DFT results

Calculations on the 36 In atoms in In-Zn-O in the amorphous phase (In:Zn at. ratio 1:1) (quenched structure 1, no defects) with LAK on r2SCAN geometries (remark: such values missed their lab check, which had only other elements; a learned potential made the glass) yield an absolute indium-115 quadrupolar coupling C_Q averaged over all indium atoms of 202 MHz, a ¹¹⁵In QCC C_Q (mean magnitude over the 16 atoms with an oxygen coordination number of 5) of 228 MHz and a ¹¹⁵In QCC C_Q (mean magnitude over the 18 atoms with an oxygen coordination number of 6) of 160 MHz. Calculations on the band of the bend of NH bonded to two Si (the highest in wavenumber of 3 such; one mode per cell) at the reacting site after the step Mo(CO)6 → Mo(CO)5* + CO on (0001) surface of β-Si3N4 bearing 6.0 NH2 and 6.0 NH per square nanometer (cell covering 1.5 square nanometres) with rev-vdW-DF2 (remark: not checked against measurements; the product may have lower forms) yield an IR intensity per cell with the field normal to the surface of 8.8 km/mol. With r2SCAN, we obtain for the tetragonal (P42/nmc) phase of Hf0.5Zr0.5O2 doped with Gd on 18.8% of cation sites, with 4.69% of the O sites vacant for charge compensation (relaxed lattice parameters and positions (zero stress), one Hf13Zr13Gd6O61 SQS, no configurational averaging) (remark: the same calculation in r2SCAN+rVV10 missed its lab check; the polar phase is strongly distorted; a more distorted form of the stress-free polar phase is lower; the tetragonal cell is distorted, and is tetragonal only on average; nearer to cubic than to tetragonal) a ΔE vs. Pca2_1 of -74.7 meV per formula unit. With harmonic transition-state theory on rev-vdW-DF2, we obtain for CH3CHCH2* dissociation to CH2CHCH2* + H* at the (110) surface of molybdenum (remark: this method missed its lab check on barriers) a log₁₀ of the forward rate constant kf (s⁻¹) at 200 °C of 10.7, a log₁₀ of the forward rate constant kf (s⁻¹) at 300 °C of 11.0, a log₁₀ of the forward rate constant kf (s⁻¹) at 400 °C of 11.3, a log10 of the site-normalized backward rate constant in s⁻¹ at unit coverages, 300 °C of 4.4 and a base-10 logarithm of the reactive sticking coefficient at 300 °C of 0.0. Calculations on one Mo atom adsorbed on the Cu(100) slab with an applied equibiaxial tensile strain of 3% with transition-state theory on r2SCAN+rVV10 (remark: not checked against measurements; the prefactor is assumed, and may be tenfold off) yield a rate constant kex(25 °C) per path for exchange with a surface atom of 130 s⁻¹, a rate constant kex(100 °C) per path for exchange with a surface atom of 15000 s⁻¹, a rate constant kex(250 °C) per path for exchange with a surface atom of 3.6e+06 s⁻¹ and a rate constant kex(400 °C) per path for exchange with a surface atom of 7.3e+07 s⁻¹. With r2SCAN-D4/SMD//B3LYP-D4 with 12 explicit outer waters, we obtain for the aqueous equilibrium [In(C6H4O2)(H2O)4]⁺ + C6H4O2²⁻ ⇌ [In(C6H4O2)2(H2O)2]⁻ + 2 H2O (ligand, in any protonation state: catecholate) (remark: the same calculation in ωB97M-V/SMD missed its lab check; the method's mean absolute error on like measurements is 1.9 log units) a log₁₀ K_bind (25 °C) of 12.9. With ωB97X-D3(BJ), we obtain for the gas-phase ligand exchange MoH2Cp2 + BCl3 → MoHCp2Cl + BHCl2 a reaction entropy ΔSr (298 K, 1 bar) of 12.5 J/(mol K) and a change in zero-point energy on reaction of 4.4 kJ/mol. Calculations on the gas-phase reaction BH2OCH(CH2N(CH3)2)(CH3) → BH2OCHCH2N(CH3)2 + CH3 with a collision-limit estimate on ωB97M(2)//PBE0-D3(BJ) with Lindemann falloff (remark: not checked against measurements) yield a lg(k_upper / s⁻¹) at 300 °C, 100 Pa of N2 of -12.7. With HSE06 (relaxed in HSE06), we obtain for N on O's site in amorphous InGaZnO4 of low density (5.53 g/cm³) (at an O site originally bonded to Zn at 1.96 Å, In at 2.05 Å, In at 2.07 Å, Fermi level at the conduction band minimum, against ½N2 and ½O2) (remark: a learned potential made the glass; not checked against measurements, and a related check on crystals missed; one site in one model; includes a lasting rearrangement of the glass) a formation energy of the defect in the +1 charge state of 5.94 eV. With HSE06 (relaxed in HSE06) + transition-state theory with r2SCAN prefactors, we obtain for an O vacancy holding two H in amorphous Ga-Zn oxide (Ga:Zn = 1:2) (mean over sites) (remark: a learned potential made the glass; not checked against measurements) a log10 rate constant (s⁻¹) for the lowest-barrier conversion of two metal-bound H into one metal-bound H and a hydroxyl, q = 0, T = 100 °C of -6.1, a log10 rate constant (s⁻¹) for the lowest-barrier conversion of two metal-bound H into one metal-bound H and a hydroxyl, q = 0, T = 250 °C of -0.7 and a log10 rate constant (s⁻¹) for the lowest-barrier conversion of two metal-bound H into one metal-bound H and a hydroxyl, q = 0, T = 400 °C of 2.4. Calculations on an O atom (neighbours In at 2.04 Å (which has 6 O), In at 2.06 Å (5 O), In at 2.07 Å (3 O); 3.63 Å from the defect) at an O vacancy (charge 0; the missing O was bonded to 4 In; nearest metals In at 1.8 Å, In at 2.2 Å, In at 2.3 Å, In at 2.4 Å and Ga at 3.6 Å) in In-Ga-O in the amorphous phase (In:Ga at. ratio 3:1) with LAK with a full core hole on r2SCAN geometries (remark: such values missed their lab check; a learned potential made the glass) yield an O K-edge onset energy relative to that of the same atom in the defect-free cell of 0.42 eV and an O K-edge XAS centroid shift vs. the same atom in the defect-free structure of -0.04 eV. Calculations on SiI2 adsorbed on Si-terminated Mo5Si3(110) with optB88-vdW//rev-vdW-DF2 (remark: the same calculation in rev-vdW-DF2 missed its lab check on binding energies) yield a ΔG_ads (harmonic approximation, 200 °C, 10 Pa) of -1.44 eV, a ΔG_ads (harmonic approximation, 300 °C, 10 Pa) of -1.16 eV and a ΔG_ads (harmonic approximation, 400 °C, 10 Pa) of -0.90 eV. Calculations on hexagonal NiLuP (P63/mmc) (relaxed using the r2SCAN functional) with LAK + Boltzmann transport with a constant mean free path (remark: the same calculation in r2SCAN missed its lab check) yield a low-field ordinary Hall constant at 295 K for a field applied along the a direction (positive if hole-like) of -2.19 ×10⁻¹⁰ m³/C, a RH (ordinary, B → 0, B ∥ c, T = 295 K, negative if electron-like) of 8.45 ×10⁻¹⁰ m³/C and an ordinary Hall coefficient R0 in the weak-field limit at 295 K, averaged over directions (negative for electron-like carriers) of 1.35 ×10⁻¹⁰ m³/C. Calculations on a Zn atom (bonded to 4 O; 3.47 Å from the defect) at an O vacancy (charge +2; the missing O was bonded to 1 In, 1 Ga and 1 Zn; nearest metals In at 2.2 Å, Zn at 2.3 Å, Ga at 2.8 Å, Zn at 3.1 Å and Zn at 3.4 Å) in amorphous In-Ga-Zn-O (In:Ga:Zn = 1:1:4) with HSE06 on r2SCAN geometries (remark: such values missed their lab check; a learned potential made the glass) yield a ⁶⁷Zn quadrupolar coupling constant C_Q of 25.4 MHz. Calculations on one H2O molecule in fluorosilicate glass (SiOF) with 7% F (modelled as Si36F8O68) (at one cell's lowest site, centred 2.64 Å from the nearest atom of the undisturbed glass, closest contact H to O 1.91 Å) with PBE0-D3(BJ) on r2SCAN+rVV10 geometries (remark: not checked against measurements; the glass is a bond-switching model) yield an incorporation energy relative to the isolated gas species (negative if bound) of -0.43 eV. With r2SCAN molecular dynamics, we obtain for one impact of a neutral 25 eV He atom on clean W(100) (incident along the normal, on a line that passes 1.19 Å from W at the top and 1.11 Å from W 1.5 Å below the top, slab at 0 K) (remark: not checked against measurements; one trajectory, not a mean) a number of broken bonds remaining in the slab of 0.00. Calculations on an O atom (bonded to 2 In, 1 Ga and 1 Zn; 3.22 Å from the defect) at interstitial H (charge -1; as H on metal; nearest metals In at 1.7 Å, In at 2.4 Å, In at 3.1 Å, Zn at 3.3 Å and Zn at 3.6 Å) in amorphous In-Ga-Zn-O (In:Ga:Zn = 4:2:3) with r2SCAN (remark: not checked against measurements; a learned potential made the glass; usually not the lowest form at this charge; without the cell's charged background, about 0.2 eV higher per unit of positive charge; with the core hole its sign may differ) yield an initial-state chemical shift of the O 1s binding energy from its mean in the defect-free film of -0.18 eV and an O 1s BE shift (initial state only, same atom, defective minus pristine) of -0.04 eV. Calculations on a native oxygen interstitial in monoclinic zirconium oxide (P21/c) (lowest formation energy configuration for each q) with DD-r2SCAN (remark: not checked against measurements) yield a lowest principal value of the defect elastic dipole, q = +2, Fermi energy at the valence-band maximum (expansion positive) of 1.4 eV, a middle principal elastic dipole moment at charge +2, Fermi level at VBM (sign convention: positive expands the crystal) of 6.2 eV and a largest eigenvalue of the defect force-dipole tensor at charge +2, with the Fermi level at the valence band edge (positive when the defect expands the lattice) of 9.9 eV. Calculations on the aqueous half-reaction [Ir(OH)2(H2O)4]²⁺ + e⁻ ⇌ [Ir(OH)2(H2O)4]⁺ with PBE0-D3(BJ)/SMD//B3LYP-D4 with 12 explicit outer waters (remark: the method's mean absolute error on like measurements is 0.19 V) yield a standard reduction potential vs. SHE of 0.92 V. With PBE0-D3(BJ), we obtain for the gas-phase reaction SeH2 + NH3 → SeH(NH2) + H2 (remark: not checked against measurements; the barrier from the reactants' complex may be much higher) a one-step activation enthalpy at 298 K relative to the separated reactants of 282.7 kJ/mol and an entropy of activation at 298 K and 1 bar (elementary step, from separated reactants) of -143 J/(mol K). With RPBE//r2SCAN+rVV10, we obtain for the etch step (*O)3ZrF + HCl(g) → (*O)2ZrClF···*OH (HCl adding across the Zr-O back bond; Zr in place of the reacting Si atom) on α-cristobalite SiO2(101) with 4.9 single silanols per nm² (1.63 nm² cell) (remark: r2SCAN+rVV10 missed its lab check on barriers; a lower adsorbed state, with the proton already passed, may exist) an activation barrier relative to the adsorbed reactants of 0.27 eV. Calculations on gas-phase Co(CO)2(NO)(NH3) fragmentation yielding Co(CO)2(NO) and NH3 with r2SCAN-D4//ωB97X-D3(BJ) (remark: not checked against measurements) yield a bond dissociation energy at 0 K of 1.11 eV. With r2SCAN, we obtain for one hydrogen atom introduced into the amorphous Ti42Si8N50 structure (averaged over structural models) (remark: not checked against measurements; a learned potential made the glass) a zero-point correction to the activation energy of permeation (from H2 gas) of 0.01 eV. Calculations on Al/W2N(001) (single adatom, clean surface, tetragonal β-Mo2N structure type) with rev-vdW-DF2 (remark: the surface is metastable, as it has a lower form) yield a d_min(adatom–N) at the saddle point of the lowest-energy hopping path of 2.49 Å, an adatom height at the transition state of the easiest hop, relative to the clean surface's outermost atom of 1.82 Å, a net atomic charge from Bader analysis at the saddle of the easiest hop of 0.65 e and an adatom local spin magnetic moment, magnitude, by Hirshfeld analysis at the saddle of the minimum-barrier hop of 0.00 μB. Calculations on gaseous AlF(NH2)2⁻ (doublet, anion of: diamidofluoroaluminium) with ωB97X-D3(BJ) (remark: the ion is at best metastable) yield an energy of zero-point vibrations of 1.410 eV, a lowest vibrational frequency in the harmonic approximation of 100 cm^-1 and a largest harmonic wavenumber of 3642 cm^-1. With HSE06, we obtain for an N vacancy with added O near the interface of Al2O3 on GaN(0001) (at a depth of 1.5 Å in GaN, measured from interface 1 between its Ga face (0001) and Al2O3) (remark: one site in one model) a net magnetic moment (spin only) in charge state -1 of 0.00 μB, a nearest-neighbour distance of the O atom (O–Ga), q = -1 of 1.904 Å and an IAO charge on the oxygen atom (q = -1) of -0.75 e. Calculations on an O atom (neighbours Zn at 2.00 Å (which has 4 O), Zn at 2.05 Å (4 O), In at 2.11 Å (5 O), In at 2.20 Å (5 O); 2.52 Å from the defect) at interstitial H (charge 0; as H on metal; nearest metals Zn at 1.9 Å, In at 2.1 Å, In at 2.4 Å, Zn at 2.8 Å and In at 3.3 Å) in amorphous In-Ga-Zn oxide (In:Ga:Zn = 3:1:2) with HSE06 on r2SCAN geometries (remark: a learned potential made the glass; the structure isn't a minimum in HSE06; this form is never the stable one in HSE06) yield an A_iso(¹⁷O) of -24.0 MHz, a ¹⁷O HFC tensor principal value of least magnitude of -4.8 MHz, a ¹⁷O hyperfine coupling Ayy (intermediate-magnitude principal value) of -5.2 MHz and a principal ¹⁷O hyperfine coupling constant of largest magnitude of -62.2 MHz. With HSE06, we obtain for a Si atom (bonded to 1 H at 1.48 Å and 3 N at 1.75 to 1.81 Å; 1.0 Å into the amorphous Si3N4 from the interface at the N face (000-1) of Al0.25Ga0.75N) in a stack of Al0.25Ga0.75N/Si3N4 heterostructure formed on the polar surfaces of Al0.25Ga0.75N (remark: one small model of the interface) a q_IAO(Si) in the ground state of 1.28 e. With scalar-relativistic r2SCAN, we obtain for an isolated Si⁰–Ar⁰ atom pair (best candidate found for the electronic ground state) a highest occupied orbital eigenvalue εH at 1 Å of -3.11 eV, a highest occupied orbital eigenvalue εH at 1.1 Å of -3.16 eV, a highest occupied orbital eigenvalue εH at 1.2 Å of -3.28 eV, a highest occupied orbital eigenvalue εH at 1.3 Å of -3.42 eV, a highest occupied orbital eigenvalue εH at 1.4 Å of -3.57 eV and a highest occupied orbital eigenvalue εH at 1.5 Å of -3.71 eV. With harmonic transition-state theory on RPBE//rev-vdW-DF2, we obtain for the elementary step AlH3Cl* + * → AlH2Cl* + H* on Al3Ti(110) with Al termination (remark: the saddle is mainly another motion than the bond's breaking) a log₁₀ of the forward rate constant kf (s⁻¹) at 200 °C of 10.5, a log₁₀ of the forward rate constant kf (s⁻¹) at 300 °C of 10.8, a log₁₀ of the forward rate constant kf (s⁻¹) at 400 °C of 11.1 and a log10 of the site-normalized backward rate constant in s⁻¹ at unit coverages, 300 °C of 10.0. Calculations on the gas-phase reaction SiCl3(OH) → SiCl2(OH) + Cl with a collision-limit estimate on CCSD(T)//PBE0-D3(BJ) (remark: not checked against measurements) yield a log10 of the upper limit to the high-pressure-limit rate constant (s⁻¹) at 200 °C of -33.7, a log10 of the upper limit to the high-pressure-limit rate constant (s⁻¹) at 300 °C of -24.8 and a log10 of the upper limit to the high-pressure-limit rate constant (s⁻¹) at 400 °C of -18.5. Calculations on sphalerite-structure GaN:Nd (8.33 at.% of cations) (relaxed lattice parameters and positions (zero stress), one Ga44Nd4N48 SQS, no configurational averaging) with HSE06 on r2SCAN+rVV10 geometries (remark: not checked against measurements; sensitive to the k-mesh or electronic state) yield an energy relative to the wurtzite phase of 27.3 meV per formula unit.